First-principles data

At the r²SCAN level, BiSbTe₂Se₂ (space group C2/m) (superlattice with 2/2 periodicity) shows a conduction-band effective mass of 0.30 m₀.
According to rSCAN, ordered Mg₀.₅Cd₀.₅Se (space group I4̄2d) has a conduction-band effective mass of 0.17 m₀.
At the PBEsol level, RbCsKCu₃P₂ (space group R3m) (superlattice with 1/1 periodicity) shows a conduction-band effective mass of 0.45 m₀.
According to r²SCAN, Ca₂CdZnSe₂S₂ (space group Pmm2) (superlattice with 1/1 periodicity) has a conduction-band effective mass of 0.24 m₀.
At the r2SCAN+D4 level, aluminum nitride (AlN) shows a conduction-band effective mass of 0.31 m₀.
At the optB88-vdW level, SrSbO2Cl (space group P21/m) shows a conduction-band effective mass of 0.93 m₀.
According to SOGGA, Na₂SrSeS (space group P3m1) (superlattice with 1/1 periodicity) has a conduction-band effective mass of 0.24 m₀.
At the mBJ level, B2AsP (space group P-4m2) (1 + 1 superlattice) (remark: doubtful) shows a conduction-band effective mass of 0.34 m₀.